First-principles data

Compound  System  Method  Remark  Result
Q³ α-cristobalite SiO₂(101) surface (4.9 SiOH nm⁻²)  band of the Si-O stretch of OH bonded to Si (the higher in wavenumber of 2 such; one mode per cell) at the reacting site before the step Zn-O-H* + Hf(NMe2)4 → Zn-O-Hf(NMe2)3* + HNMe2 (earlier: ZnMe2 binds at O-H and loses Me as CH4, then H2O replaces the grafted group's Me with OH, releasing CH4), A_cell = 1.6 nm²  r2SCAN+rVV10  -  mean length of the stretching bonds 1.609 Å; Cartesian force constant between the bond's two atoms (along the bond) 29.0 eV/Å²
adsorbate-free Ir(111)  band of the antisymmetric C-H stretch of CH3 bonded to N (2 modes per cell) at the reacting site before the step SiMe3* → SiMe2* + Me* (earlier: SiMe3(NMe2) dissociates at its bond to NMe2), A_cell = 1.0 nm²  rev-vdW-DF2  -  mean length of the stretching bonds 1.105 Å
adsorbate-free Mo(110)  band of the antisymmetric Mo-O stretch of O bonded to three Mo (the higher in wavenumber of 2 such; one mode per cell) at the reacting site after the step OMe* → O* + CH3* (earlier: OMe is adsorbed alone), A_cell = 1.1 nm²  r2SCAN+rVV10  the product may have lower forms  mean length of the stretching bonds 2.040 Å; Cartesian force constant between the bond's two atoms (along the bond) 8.1 eV/Å²
Si(110) covered with hydrogen except at the reacting site  band of the Si-H stretch of SiH bonded to Ge and two Si (one mode per cell) at the reacting site after the step SiHCl3(g) → SiHCl2* + Cl* (at two bonded surface atoms (bare Ge and bare Ge)), A_cell = 1.3 nm²  r2SCAN+rVV10  the product may have lower forms  mean length of the stretching bonds 1.489 Å; Cartesian force constant between the bond's two atoms (along the bond) 16.4 eV/Å²
OH-terminated α-Al₂O₃(0001) with 15.3 bridging OH nm⁻²  band of the Mo-F stretch of F bonded to Mo (the higher in wavenumber of 2 such; one mode per cell) at the reacting site after the step O-H* + MoF6 → O-MoF5* + HF, A_cell = 1.4 nm²  r2SCAN+rVV10  the product may have lower forms  mean length of the stretching bonds 1.871 Å; Cartesian force constant between the bond's two atoms (along the bond) 20.5 eV/Å²; share of the named motion in the band 77 %
(0001)-oriented β-Si₃N₄ with 6.0 NH₂ and 6.0 NH surface species per nm²  band of the C-C stretch of CH bonded to two C and Hf (mixed with the bend of CH bonded to two C and Hf; C-C stretch of CH3 bonded to C; the highest in wavenumber of 3 such; one mode per cell) at the reacting site after the step N-H* + Hf(MeCp)2Me(OMe) → N-Hf(MeCp)2(OMe)* + CH4, A_cell = 1.5 nm²  rev-vdW-DF2  the product may have lower forms  mean length of the stretching bonds 1.420 Å
adsorbate-free Ru(0001)  band of the Zn-C stretch of CH2 bonded to C and Zn (one mode per cell) at the reacting site after the step ZnEt2 → ZnEt* + Et*, A_cell = 1.0 nm²  PBEsol  the product may have lower forms  mean length of the stretching bonds 1.957 Å
amorphous HfO2 with 6.7 OH per nm²  band of the O-H stretch of hydrogen-bonded OH bonded to two Hf (the lower in wavenumber of 2 such; one mode per cell) at the reacting site after the step O-H* + O-HfCl3* → (O)2HfCl2* + HCl (earlier: HfCl4 binds at O-H and loses Cl as HCl), 1.2 nm² cell  r2SCAN+rVV10  one small patch, and a learned potential made the glass; the product may have lower forms  mean length of the stretching bonds 0.974 Å; Cartesian force constant between the bond's two atoms (along the bond) 43.7 eV/Å²; hydrogen-bond length from H to O 2.02 Å
amorphous InGaZnO4 with 6.9 OH per nm²  band of the O-H stretch of OH bonded to Ga and In (one mode per cell) at the reacting site before the step O-H* + MoO2Cl2 → O-MoO2Cl* + HCl, 1.2 nm² cell  r2SCAN+rVV10  one small patch, and a learned potential made the glass  mean length of the stretching bonds 0.965 Å; Cartesian force constant between the bond's two atoms (along the bond) 48.9 eV/Å²
bare Al(111)  band of the antisymmetric N-C stretch of CH3 bonded to N (mixed with the rock of CH3 bonded to N; the lower in wavenumber of 2 such; one mode per cell) at the reacting site after the step Hf(NMe2)4 → Hf(NMe2)3* + NMe2*, 1.1 nm² cell  rev-vdW-DF2  the product may have lower forms  mean length of the stretching bonds 1.481 Å